First-principles data

Ac2HfP2N6 in R-3m, no. 166 / DFT-r2SCAN / effective mass of holes in the a–b plane 1.2 m_0 / hole effective mass along the c axis 0.40 m_0
tungsten chromium aluminum carbide (W2Cr4Al3C3) in C2/c, no. 15 / DFT-r2SCAN / W 5d contribution to N(E_F) in states per eV per W atom 0.56 / Cr 3d contribution to N(E_F) in states per eV per Cr atom 0.96 / Al 3p contribution to N(E_F) in states per eV per Al atom 0.095 / C 2p contribution to N(E_F) in states per eV per C atom 0.094
nickel rhodium germanide (Ni3RhGe2) in Pmc21, no. 26 / DFT-r2SCAN / maximum ρλ over the transport axes 39.6 ×10⁻¹⁶ Ω m²
TaMn2Fe5 intermetallic in I4/mmm, no. 139 / DFT-r2SCAN / density of states at the Fermi energy 0.63 per eV per atom